Computed values

- cubic Ir7Cu (Fm-3m, cubic): HISS D(E) averaged from about 0.4 eV below to about 0.4 eV above EF 0.680 states/eV per atom
- trigonal Ta2MoSi2C5 (P3m1, trigonal): AM05 D(E) averaged from about 0.4 eV below to about 0.4 eV above EF 0.427 states/eV per atom
- orthorhombic Zr3Co4Ge4 (Immm, orthorhombic): HISS D(E) averaged from about 0.4 eV below to about 0.4 eV above EF 0.324 states/eV per atom
- tetragonal SrY2Sn9 (P4/mmm, tetragonal): GAM D(E) averaged from about 0.4 eV below to about 0.4 eV above EF 0.494 states/eV per atom
- tetragonal VW4O12 (I4/mmm, tetragonal), v_W (q = 0), 34-atom supercell: HSE06 D(E) averaged from about 0.4 eV below to about 0.4 eV above EF 0.087 states/eV per atom, spin polarization near the Fermi level 8.00 %
- hexagonal WNbS4 (P-6m2, hexagonal), V_Nb (q = 0), 24-atom supercell: r²SCAN+D3(BJ) D(E) averaged from about 0.4 eV below to about 0.4 eV above EF 0.267 states/eV per atom
- tetragonal YNiSi (I41md, tetragonal), V_Y (q = 0), 30-atom supercell: LDA D(E) averaged from about 0.4 eV below to about 0.4 eV above EF 0.740 states/eV per atom
- MoRh2Cu (I4/mmm): r²SCAN+rVV10 D(E) averaged from about 0.4 eV below to about 0.4 eV above EF 0.561 states/eV per atom
- triclinic Y6Se2S3 (P-1, triclinic), Se_Y (q = 0) (next to 3 S and 3 Se), 33-atom supercell: LDA D(E) averaged from about 0.4 eV below to about 0.4 eV above EF 0.580 states/eV per atom
- cubic Hf3VC4 (Pm-3m, cubic), v_C (q = 0) (next to 6 Hf), 32-atom supercell: BEEF-vdW D(E) averaged from about 0.4 eV below to about 0.4 eV above EF 0.418 states/eV per atom
- tetragonal Ag3Al5 (P4mm, tetragonal): HSE06 D(E) averaged from about 0.4 eV below to about 0.4 eV above EF 0.264 states/eV per atom
- rhombohedral RhPt3Al4 (R3, rhombohedral), Pb_Al (next to 6 Al, 5 Pt and 2 Rh), 1 out of 16: r2SCAN D(E) averaged from about 0.4 eV below to about 0.4 eV above EF 0.380 states/eV per atom
- VW3Se8 (Pmm2), neutral W vacancy (site 3 of 3), 24-atom cell: r²SCAN+D3(BJ) (remark: doubtful: the cells may be in different spin or electronic states, so their differences needn't come from the stated change) D(E) averaged from about 0.4 eV below to about 0.4 eV above EF 0.506 states/eV per atom
- InGaAsSb (P4mm), Si substituting for As, 1 in 8: HSE06 D(E) averaged from about 0.4 eV below to about 0.4 eV above EF 0.311 states/eV per atom
- monoclinic Pt5PdTe9S3 (Cm, monoclinic): BEEF-vdW D(E) averaged from about 0.4 eV below to about 0.4 eV above EF 0.338 states/eV per atom
- hP12-WB2, Pd_W, 25% Pd-doped: LDA D(E) averaged from about 0.4 eV below to about 0.4 eV above EF 0.242 states/eV per atom
- hexagonal Mg3RuRh2Sn3 (P-62m, hexagonal): rVV10 D(E) averaged from about 0.4 eV below to about 0.4 eV above EF 0.492 states/eV per atom
- rhombohedral BaMg2Au (R3m, rhombohedral): r2SCAN D(E) averaged from about 0.4 eV below to about 0.4 eV above EF 0.682 states/eV per atom
- trigonal TiHf4NbC6 (P3m1, trigonal): r²SCAN+SOC D(E) averaged from about 0.4 eV below to about 0.4 eV above EF 0.190 states/eV per atom
- Y4SnN2S (P-6m2), Te substituting for S, 1 in 4: LDA D(E) averaged from about 0.4 eV below to about 0.4 eV above EF 0.338 states/eV per atom
- Sc2SbBi (R-3m): HSE06 D(E) averaged from about 0.4 eV below to about 0.4 eV above EF 0.131 states/eV per atom
- trigonal Ge9Si2C (P3m1, trigonal): HSE06 D(E) averaged from about 0.4 eV below to about 0.4 eV above EF 0.051 states/eV per atom
- ThSi2-type YSi2 (I41/amd, tetragonal): r2SCAN D(E) averaged from about 0.4 eV below to about 0.4 eV above EF 0.397 states/eV per atom
- Mg11YCu (C2/m), Li substituting for Mg (next to 1 Cu, 9 Mg and 2 Y), 4.55% Li: HSE06 D(E) averaged from about 0.4 eV below to about 0.4 eV above EF 0.382 states/eV per atom
- tetragonal Ti3IrO (I4/mcm, tetragonal), Sb_Ir, 1 out of 8: PBEsol D(E) averaged from about 0.4 eV below to about 0.4 eV above EF 0.838 states/eV per atom
- tetragonal Cs5Hg19 (I4/m, tetragonal), Au_Hg (4-fold site), 1 out of 19: HSE06 D(E) averaged from about 0.4 eV below to about 0.4 eV above EF 0.320 states/eV per atom
- Sc4As3Te (Cmmm): HSE06 D(E) averaged from about 0.4 eV below to about 0.4 eV above EF 0.236 states/eV per atom
- güggenite (MgCu2O3): LDA D(E) averaged from about 0.4 eV below to about 0.4 eV above EF 0.381 states/eV per atom
- orthorhombic Sn3Si7 (Imm2, orthorhombic), Bi_Si (site 1 of 7), 1 out of 21: HSE06 D(E) averaged from about 0.4 eV below to about 0.4 eV above EF 0.126 states/eV per atom
- hexagonal Y3Ir2In4 (P-6, hexagonal), Au_Ir (next to 3 In and 6 Y), 25% Au-doped: HISS D(E) averaged from about 0.4 eV below to about 0.4 eV above EF 0.369 states/eV per atom
- hexagonal CrNi7 (P-6m2, hexagonal): PBEsol D(E) averaged from about 0.4 eV below to about 0.4 eV above EF 1.796 states/eV per atom, spin polarization near the Fermi level 3.77 %, maximum atom-resolved spin moment 1.089 μB
- Ga4Al4N7As (Cm), Zn substituting for Al (site 1 of 4), 1 in 8: PBEsol D(E) averaged from about 0.4 eV below to about 0.4 eV above EF 0.018 states/eV per atom